Computed values

CuAl (C2/m), interstitial N next to a vacancy of Al, vacancy on the 4i Al site whose nearest neighbor is Cu at 2.43 Å, cell with β = 125° / r2SCAN + defect scattering theory (remark: not checked against measurements; less reliable, as a host atom has left its site; probably only metastable against splitting into two defects) / direction-averaged residual resistivity per atomic percent in the dilute limit: 24.7 μΩ cm per at.% / a-axis residual resistivity per atomic percent in the dilute limit: 30.4 μΩ cm per at.% / Δρ_0,b/c in the dilute limit: 19.4 μΩ cm per at.% / dilute-limit defect resistivity per at.% for current along c: 22.3 μΩ cm per at.%